[DD-RSH-CAM] zinc-blende aluminum antimonide, Ir incorporated on the Al sublattice: closest iridium–antimony distance, charge state +2 = 2.56 Å, distance of the Ir atom from the lattice site, charge +2 = 0.09 Å, closest iridium–antimony distance, charge state +1 = 2.57 Å, distance of the Ir atom from the lattice site, charge +1 = 0.03 Å, closest iridium–antimony distance, charge state 0 = 2.54 Å, distance of the Ir atom from the lattice site, charge 0 = 0.26 Å
[DD-RSH-CAM] zinc-blende GaSb (F-43m), Ir on Ga's site: closest iridium–antimony distance, charge state +1 = 2.53 Å, distance of the Ir atom from the lattice site, charge +1 = 0.00 Å, closest iridium–antimony distance, charge state 0 = 2.50 Å, distance of the Ir atom from the lattice site, charge 0 = 0.23 Å, closest iridium–antimony distance, charge state -1 = 2.51 Å, distance of the Ir atom from the lattice site, charge -1 = 0.19 Å